Computed values

Q: What does r²SCAN+rVV10 give for Pd2GeO6 (C2/m)?
A: The formation energy is -0.90 eV/atom.

Q: What does DFT (LDA) give for vanadium carbide (V4C) (I41/amd) (remark: doubtful: it includes the strain energy of another functional's geometry)?
A: The formation energy is -0.21 eV/atom.